Crystal  Symmetry  Case  Method  Result
ordered Mg0.5Hg0.5S  P1  Mg-site Cd (Cd_Mg) (site 1 of 2), substitution level 1/8  DFT (r2SCAN)  length of lattice vector a 4.121 Å; b-axis lattice constant 7.069 Å; c 7.119 Å; ⟨d_NN⟩ (dopant site, 4-fold coordination) 2.540 Å; atomic volume change ΔΩ/Ω_0 0.752 %
Mg2AgInTe4  I-42m  -  DFT (r2SCAN)  length of lattice vector a 6.520 Å; c 12.78 Å
corundum-type Ti2O3  R-3c  H substituting for O, 4.17% H  DFT (r2SCAN)  length of lattice vector a 5.078 Å; c 13.84 Å; ⟨d_NN⟩ (dopant site, 4-fold coordination) 2.049 Å; atomic volume change ΔΩ/Ω_0 -0.002 %
W3Se2Te4  P3m1  In substituting for W (site 2 of 3), 1 in 12  r2SCAN+rVV10  length of lattice vector a 3.512 Å; c 21.28 Å; ⟨d_NN⟩ (dopant site, 6-fold coordination) 2.700 Å; atomic volume change ΔΩ/Ω_0 2.529 %
ordered Hf3.5Ti0.5CN  Pmm2  -  DFT (r2SCAN)  length of lattice vector a 3.271 Å; b-axis lattice constant 7.608 Å; c 7.453 Å
Ca6O5F  C2/m  -  DFT (r2SCAN)  length of lattice vector a 5.885 Å; b-axis lattice constant 10.19 Å; c 5.881 Å; density 3.391 g/cm³; average nearest-neighbor distance 2.353 Å; β (conventional cell) 109.5 deg
VHf3C4  Pm-3m  -  DFT (r2SCAN)  length of lattice vector a 4.539 Å
Ir2CaSiGe  I4mm  -  DFT (r2SCAN)  length of lattice vector a 4.127 Å; c 10.17 Å; density 10.07 g/cm³; average nearest-neighbor distance 2.550 Å; closest atom–atom distance 2.371 Å